transition-state theory on HSE06-D3(BJ)//r2SCAN+rVV10 run on aminated (001) surface of monoclinic HfO2 with bridging NH2 and OH densities of 3.8 and 3.8 nm⁻², respectively, reaction Hf(NMe2)4 → HfC8H24N4(H)* (in which the surface's O-H bond parts, with what it took from the surface in brackets; Hf(NMe2)4 = tetrakis(dimethylamido)hafnium), 1.06 nm² cell, gas at 10 Pa (remark: r2SCAN+rVV10 missed its lab check on sticking probabilities; crowded by its periodic images; the product can fall back, so it assumes a further step that takes 1 s; the slab has a lower form; with estimated vibrations) finished: log10 of the site-normalized net reaction rate in s⁻¹ at 150 °C, with competing channels neglected = 4.1, log10 of the site-normalized net reaction rate in s⁻¹ at 250 °C, with competing channels neglected = 0.2, log10 of the site-normalized net reaction rate in s⁻¹ at 350 °C, with competing channels neglected = -3.0, log10 of the site-normalized net reaction rate in s⁻¹ at 450 °C, with competing channels neglected = -5.2
transition-state theory on optB88-vdW//r2SCAN+rVV10 run on clean Ru(0001), reaction Ru(tmm)(CO)3 → Ru(tmm)(CO)2* + CO* (Ru(tmm)(CO)3 = tricarbonyl(trimethylenemethane)ruthenium) at a full inhibitor layer of 1-hexene (bound by BuCHCH2 → C6H11* + ½ H2; 4.4 per nm²), less one molecule per cell,, 1.57 nm² cell, gas at 10 Pa (remark: not checked against measurements; from a constrained structure, not a true saddle; other bonds change too; the inhibitors move aside, over an unknown barrier; the top may be a constrained point on the way into the layer; the top may be too high; with estimated vibrations) finished: log10 of the site-normalized net reaction rate in s⁻¹ at 150 °C, with competing channels neglected = -13.8, log10 of the site-normalized net reaction rate in s⁻¹ at 250 °C, with competing channels neglected = -11.3, log10 of the site-normalized net reaction rate in s⁻¹ at 350 °C, with competing channels neglected = -9.6
transition-state theory on rev-vdW-DF2//r2SCAN+rVV10 run on methylated a-SiO2 representing SiOCH, with surface densities of 2.8 nm⁻² for Si-CH3 and 1.4 nm⁻² for OH, reaction O-H* + Ru(EtCp)(dmpd) → O-Ru(EtCp)* + Hdmpd (Ru(EtCp)(dmpd) = (2,4-dimethylpentadienyl)(ethylcyclopentadienyl)ruthenium) at a full inhibitor layer of butylphosphonic acid (bound by BuPO3H2 + OH* → PC4H10O3* + H2O; 0.7 per nm²), 1.45 nm² cell, gas at 10 Pa (remark: not checked against measurements; from a constrained structure, not a true saddle; one patch of a glass that a learned potential made; the slab may have a lower form; the top may be a constrained point on the way into the layer; with estimated vibrations) finished: log10 of the site-normalized net reaction rate in s⁻¹ at 150 °C, with competing channels neglected = -17.7, log10 of the site-normalized net reaction rate in s⁻¹ at 250 °C, with competing channels neglected = -14.5, log10 of the site-normalized net reaction rate in s⁻¹ at 350 °C, with competing channels neglected = -12.4
transition-state theory on optB88-vdW//r2SCAN+rVV10 run on TiN(100) (clean surface), reaction Ru(tmm)(CO)3 → Ru(tmm)(CO)2* + CO* (Ru(tmm)(CO)3 = tricarbonyl(trimethylenemethane)ruthenium) at a full inhibitor layer of dichlorodimethylsilane (bound by SiMe2Cl2 → SiC2H6Cl* + Cl*; 1.7 per nm²), less one molecule per cell,, 1.78 nm² cell, gas at 10 Pa (remark: not checked against measurements; from a constrained structure, not a true saddle; with estimated vibrations) finished: log10(k_−1/s⁻¹) for the reverse step at 250 °C = 10.1
optB88-vdW//r2SCAN+rVV10 run on clean W(110), reaction Mo(CO)6 → Mo(CO)5* + CO* at a full inhibitor layer of aniline (bound by aniline → C6H6N* + ½ H2; 2.7 per nm²), 1.48 nm² cell (remark: not checked against measurements; the top may be a constrained point on the way into the layer) finished: energy of the transition state with respect to the separated reactants = -0.13 eV, ΔETS, inhibited minus uninhibited surface, each at its best site = 4.37 eV